[DD-RSH-CAM] BiScSr2O6 [#148]: computed bandgap = 5.0 eV